Calculated properties

| Compound | Symmetry | Method | Average Bader charge of La [e] | Average Bader charge of Ag [e] |
|---|---|---|---|---|
| orthorhombic LaAg | Cmcm | r2SCAN meta-GGA | 1.24 | -1.24 |